First-principles data

A Zn atom (bonded to 4 O; 3.79 Å from the defect) at an O vacancy (charge 0; the missing O was bonded to 2 In and 1 Ga; nearest metals In at 1.7 Å, In at 1.8 Å, Ga at 2.4 Å, Ga at 3.5 Å and In at 3.7 Å) in a-InGaZnO₄ cooled at a rate of 270 × 10¹² K/s was studied in LAK on r²SCAN geometries (remark: such values missed their lab check; a learned potential made the glass; includes a lasting rearrangement of the glass), where its zinc-67 quadrupolar coupling C_Q equals 21.1 MHz.